Computed values

crystal; case; method; remark; result
a-SiC:H with 42 at.% H (modeled as Si40C44H60); reaction Si-CH3 + HBr → Si-Br + CH4 of one molecule with one Si-CH3 bond, at one 1.89 Å bond picked as typical, with the attacked Si bonded to 3 C and 1 Si, and the leaving C to 3 H and 1 Si at angles of 107°, 107° and 119° to the bond; r2SCAN+rVV10; "this method missed its lab check on reaction energies; the glass is a bond-switching model"; energy change on reaction (starting from the free gas and the empty glass, by-product lost to the gas phase, negative if energetically favoured) -1.22 eV
a free-standing (10-10) film of 9 cation layers cut from α (corundum, R-3c) Ga2O3; indexed on a 5.0 × 5.0 × 13.4 Å cell, bare; r2SCAN+rVV10; not checked against measurements; "surface energy σ (mean of both faces) 2.04 J m-2; relative energy vs. the bulk β-C2/m structure 472.6 meV per cation; ΔE of the parent bulk vs. β (C2/m) -1.3 meV per cation; abs(E_vac(top face) − E_vac(bottom face)) 0.01 eV"
amorphous In-Zn oxide (In:Zn = 2:1); O atom (bonded to 3 In and 1 Zn at 1.97 to 2.35 Å), defect-free, quenched sample 6; HSE06 on r2SCAN geometries; "such values missed their lab check; a learned potential made the glass"; ¹⁷O C_Q 5.63 MHz
OH-terminated m-HfO2(001) (7.6 bridging OH nm⁻²); "surface Hf atom (bonded to 6 O, and to F of the adsorbate; 1.1 Å below the adsorbate-free surface's top heavy atom) beside intact adsorbed XeF2, θ = 0.95 nm⁻²"; r2SCAN ΔSCF on r2SCAN+rVV10 geometries; "its lab check passed, but had no case like this; its calibration, in a metal, may not carry over; at best metastable, as a reacted form is lower; less sure for a transition metal in a compound"; E_B(Hf 4f7/2) (adsorbate-free surface E_vac = 0, calibrated to one experimental line) 21.44 eV
a-Ga-Zn-O (cation ratio Ga:Zn = 1:5); "O atom (bonded to 1 Ga and 2 Zn; 3.26 Å from the defect) at an O vacancy (charge +2; the missing O was bonded to 1 Ga and 3 Zn; nearest metals Ga at 2.0 Å, Zn at 2.1 Å, Zn at 2.6 Å, Zn at 2.7 Å and Ga at 3.2 Å)"; LAK on r2SCAN geometries; "such values missed their lab check; a learned potential made the glass"; ¹⁷O C_Q 5.53 MHz
reaction CoCp(CO)2* → CoCp(CO)* + CO* on Co/Si-terminated CoSi(100) precovered with 2.6 N(CH3)2 per nm²; 1.56 nm² of surface per periodic cell; RPBE//rev-vdW-DF2; "an adsorbed state may be short-lived; no saddle, as the path falls straight to the products; the reactant is unbound in this method, so this means little"; ΔE_max of the proposed path vs. adsorbed reactant 0.67 eV
H2(ads) → 2 H(ads) on the Ir(211) surface with a preadsorbed MeCp coverage of 2.2 nm⁻²; 1.82 nm² of surface per periodic cell; rev-vdW-DF2; "not checked against measurements; it may split as it lands"; ΔE_rxn (species adsorbed separately) -1.01 eV
atomic N adsorbed on fluorinated anatase TiO2(001), with 4.7 terminal F per nm²; θ = 0.78 nm⁻²; RPBE-D3//r2SCAN+rVV10; "not checked against measurements; the real surface's reconstruction is left out; a bond of the surface opens"; "adsorption energy E_ads (negative = exothermic) -1.93 eV; adsorption energy relative to ½ N2 3.13 eV"